First-principles data

Formula & System & Functional & Remark & Result \\
\hline
amorphous phase of In-Ga-Zn-O with 2:1:3 cation stoichiometry & O atom (bonded to 3 In; 3.72 Å from the defect) at an O vacancy holding two H (charge 0; as two H on metals; the missing O was bonded to 3 In and 1 Zn; nearest metals In at 2.0 Å, In at 2.1 Å, Zn at 2.5 Å, In at 2.6 Å and Zn at 3.2 Å) & HSE06 on r2SCAN geometries & such values missed their lab check; a learned potential made the glass & oxygen-17 quadrupolar coupling C_Q 5.76 MHz \\
amorphous In-Zn oxide (In:Zn = 1:1) & O atom (neighbours Zn at 1.88 Å (which has 4 O), In at 2.01 Å (4 O), In at 2.15 Å (6 O); 2.73 Å from the defect) at an O vacancy holding two H (charge 0; as two H on metals; the missing O was bonded to 3 In and 1 Zn; nearest metals Zn at 1.9 Å, In at 2.1 Å, In at 2.2 Å, In at 2.8 Å and In at 3.0 Å) & r2SCAN & such values missed their lab check; a learned potential made the glass & oxygen-17 quadrupolar coupling C_Q 5.15 MHz; η$_{Q}$ 0.35 \\
amorphous phase of In-Ga-Zn-O with 4:1:1 cation stoichiometry & O atom (bonded to 3 In and 1 Zn; 2.68 Å from the defect) at an O vacancy holding one H (charge -1; as H on metal; the missing O was bonded to 3 In; nearest metals In at 2.0 Å, In at 2.1 Å, In at 2.3 Å, In at 3.1 Å and In at 3.3 Å) & r2SCAN & such values missed their lab check; a learned potential made the glass; metals trap two of the electrons, and in HSE06 such forms are almost never as stable as charge +1; includes a lasting rearrangement of the glass & oxygen-17 quadrupolar coupling C_Q -2.07 MHz; η$_{Q}$ 0.72 \\
amorphous In-Ga-Zn oxide (In:Ga:Zn = 3:2:1) & O atom (bonded to 2 In and 2 Ga; 3.23 Å from the defect) at an O vacancy with one H 2.9 Å away (charge -1; as H on metal; the missing O was bonded to 1 In, 1 Ga and 2 Zn; the metals nearest to the vacant site are Ga at 1.7 Å, In at 1.9 Å, Zn at 2.2 Å, Zn at 2.3 Å and In at 3.6 Å) & HSE06 on r2SCAN geometries & such values missed their lab check; a learned potential made the glass; it may ionize in a larger cell; metals trap two of the electrons, and in HSE06 such forms are almost never as stable as charge +1 & oxygen-17 quadrupolar coupling C_Q 2.96 MHz \\
amorphous In$_{2}$O$_{3}$ & O atom (bonded to 4 In; 2.77 Å from the defect) at interstitial H (charge +1; as a hydroxyl; nearest metals In at 2.5 Å, In at 2.6 Å, In at 2.6 Å, In at 3.0 Å and In at 3.4 Å) & r2SCAN & such values missed their lab check; a learned potential made the glass & oxygen-17 quadrupolar coupling C_Q 4.35 MHz; η$_{Q}$ 0.51 \\
amorphous phase of In-Ga-Zn-O with 5:1:6 cation stoichiometry & O atom (bonded to 3 In and 1 Zn; 3.89 Å from the defect) at an O vacancy with one H 2.7 Å away (charge -1; as H on metal; the missing O was bonded to 1 In and 3 Zn; the metals nearest to the vacant site are Zn at 1.6 Å, Zn at 1.8 Å, In at 2.0 Å, Zn at 2.2 Å and Zn at 3.1 Å) & LAK on r2SCAN geometries & such values missed their lab check; a learned potential made the glass; it may ionize in a larger cell; metals trap two of the electrons, and in HSE06 such forms are almost never as stable as charge +1 & oxygen-17 quadrupolar coupling C_Q -1.66 MHz \\
amorphous indium-gallium oxide (2:1 In:Ga) & O atom (bonded to 2 In and 1 Ga at 1.83 to 2.22 Å), defect-free, quenched sample 3 & r2SCAN & such values missed their lab check; a learned potential made the glass & oxygen-17 quadrupolar coupling C_Q 5.13 MHz; η$_{Q}$ 0.66 \\
amorphous indium-gallium oxide (1:2 In:Ga) & O atom (bonded to 1 In and 2 Ga at 1.85 to 2.10 Å) (the higher in coupling of 2 such), defect-free, quenched sample 7 & HSE06 on r2SCAN geometries & such values missed their lab check; a learned potential made the glass & oxygen-17 quadrupolar coupling C_Q 5.42 MHz \\
amorphous In-Ga-Zn oxide (In:Ga:Zn = 2:3:1) & O atom (bonded to 3 Ga; 3.42 Å from the defect) at interstitial H (charge -1; as a hydroxyl; nearest metals Zn at 2.4 Å, In at 2.5 Å, In at 2.5 Å, Ga at 2.7 Å and Ga at 2.7 Å) & HSE06 on r2SCAN geometries & such values missed their lab check; a learned potential made the glass; metals trap two of the electrons, and in HSE06 such forms are almost never as stable as charge +1 & oxygen-17 quadrupolar coupling C_Q 6.43 MHz \\
amorphous gallium-zinc oxide (1:5 Ga:Zn) & O atom (bonded to 1 Ga and 3 Zn at 1.83 to 2.27 Å), defect-free, quenched sample 6 & HSE06 on r2SCAN geometries & such values missed their lab check; a learned potential made the glass & oxygen-17 quadrupolar coupling C_Q -3.98 MHz \\
amorphous indium-zinc oxide (2:1 In:Zn) & O atom (bonded to 3 In and 1 Zn; 3.46 Å from the defect) at an O vacancy (charge +2; the missing O was bonded to 1 In and 3 Zn; nearest metals Zn at 1.8 Å, Zn at 2.0 Å, In at 2.7 Å, Zn at 2.7 Å and In at 3.3 Å) & LAK on r2SCAN geometries & such values missed their lab check; a learned potential made the glass & oxygen-17 quadrupolar coupling C_Q -3.15 MHz \\
amorphous phase of In-Ga-Zn-O with 1:2:1 cation stoichiometry & O atom (bonded to 2 In, 1 Ga and 1 Zn; 3.46 Å from the defect) at an O vacancy (charge 0; the missing O was bonded to 1 In, 1 Ga and 1 Zn; nearest metals Ga at 1.7 Å, Zn at 1.7 Å, In at 2.9 Å, Ga at 3.1 Å and Ga at 3.2 Å) & r2SCAN & such values missed their lab check; a learned potential made the glass; includes a lasting rearrangement of the glass & oxygen-17 quadrupolar coupling C_Q 4.89 MHz; η$_{Q}$ 0.08 \\